Simulation summary

When cyclo[C(CH₂CH₃)(SiI)CHCHCHCH] ring on Ni/Si-terminated NiSi(010) with lattice constants b < a < c is calculated with rev-vdW-DF2 (remark: some starts fell apart, so it may be short-lived), the smallest bond length between Si of the adsorbate and Ni of the surface is 2.30 angstrom, the shortest bond from adsorbate Si to surface Si is 2.31 angstrom, the smallest bond length between I of the adsorbate and Si of the surface is 2.89 angstrom, the smallest bond length between C of the adsorbate and Ni of the surface is 2.19 angstrom, the smallest bond length between C of the adsorbate and Si of the surface is 1.93 angstrom and the max. C-C bond length (adsorbate) is 1.56 angstrom. We ran rev-vdW-DF2 on SiH₃SiH₂SiH₂ on Si-terminated NiSi₂(111) with 15.6 Ni atoms per nm² preadsorbed (in-plane cell area 1.15 nm²) (remark: an adsorbate has partly split; an adsorbed state may be short-lived) and found that its smallest bond length between Si of the adsorbate and Ni of the surface is 2.27 angstrom, its smallest bond length between H of the adsorbate and Ni of the surface is 1.57 angstrom, its shortest bond from adsorbate Si to surface Si is 2.66 angstrom, its r_max(Si–H), adsorbate-internal bonds is 1.71 angstrom and its max. Si-Si bond length (adsorbate) is 2.84 angstrom.